Compound & Space group & Method & Remark & Energy of mixing ΔE_mix (reference states: V2OF4 and V2OH4, both in space group C2/c) [meV/atom] \\
\hline
V4O2HF7 & P1 & r2SCAN & doubtful: the cell and its end members may not have kept one structure & 9.480 \\
V2OH2F2 & C2/c & PET-OMat-S (machine-learned potential) & doubtful: the cell and its end members may not have kept one structure & 23.87 \\
V4O2H7F & P1 & PET-OMat-S (machine-learned potential) & doubtful: the cell and its end members may not have kept one structure & 25.75 \\